Computed values

With r2SCAN, we obtain for Sc4SiS2 (Cmcm) a unscreened plasma energy of free electrons of 2.40 eV, a least unscreened plasma energy over polarisations of 1.97 eV, a lowest plasmon of 17.56 eV, a sunlight absorbed by an opaque piece of 52 %, a daylight through a 10 nm film of 36 % and a width of hyperbolic range of 0.00 eV.
With r2SCAN, we obtain for Zr2V3W (R-3m) a unscreened plasma energy of free electrons of 3.65 eV, a least unscreened plasma energy over polarisations of 3.54 eV, a lowest plasmon of 10.18 eV, a sunlight absorbed by an opaque piece of 37 %, a daylight through a 10 nm film of 13 % and a width of hyperbolic range of 0.00 eV.
With r2SCAN, we obtain for Zr3NiC (Cmcm) a unscreened plasma energy of free electrons of 2.82 eV, a least unscreened plasma energy over polarisations of 2.29 eV, a lowest plasmon of 17.32 eV, a plasmonic quality −ε1/ε2 at 633 nm of 0.25, a sunlight absorbed by an opaque piece of 44 % and a daylight through a 10 nm film of 31 %.
With r²SCAN+rVV10, we obtain for PdAsSe3 (P2_1/m) a unscreened plasma energy of free electrons of 3.12 eV, a least unscreened plasma energy over polarisations of 2.57 eV, a lowest plasmon of 19.37 eV, a sunlight absorbed by an opaque piece of 45 %, a daylight through a 10 nm film of 19 % and a width of hyperbolic range of 0.00 eV.